Calculations on the vacancy–Mg complex (Vac_{As}–Mg_{Ga}) in cubic gallium monoarsenide (charge 0, atom: As with 3 Ga at 2.42 to 2.44 Å and 1 Mg at 2.60 Å, 2.6 Å from the defect) with r²SCAN yield a Bader charge of As (ground state) of -0.91 e and a change in the Bader charge of As (from the perfect crystal) of -0.24 e.

With r²SCAN, we obtain for the vacancy–S complex (Vac_{In}–S_{As}) in CuAu-I ordered InGaAs₂ (In and Ga in alternate (001) planes (the real alloy is mostly random), charge -2, atom: As with 2 Ga at 2.45 Å and 1 In at 2.61 Å, 2.2 Å from the defect) a Bader charge of As (ground state) of -0.52 e and a change in the Bader charge of As (from the perfect crystal) of 0.17 e.